Simulation summary

| crystal | space group | functional | volumetric mass density [g/cc] | energy relative to competing phases [meV per atom] | cohesion energy [eV atom⁻¹] | DOS(EF) [per eV per atom] |
|---|---|---|---|---|---|---|
| SnInPt4 | Amm2 | DFT-r2SCAN | 16.63 | 104 | 5.12 | 0.22 |